{"compound": "Ga3Al3P4Sb2", "space_group": "P3m1", "system": "with the lattice vectors of Ga3Al3P4As2", "method": "hybrid DFT (HSE06)", "c33 [GPa]": 191.1, "c44 [GPa]": 37.84, "Poisson's ratio ν_H in the Hill approximation": 0.309, "isotropic aggregate V_P [km/s]": 6.179, "speed of sound (shear waves, polycrystal) [km/s]": 3.245, "Θ_D (elastic) [K]": 390.1}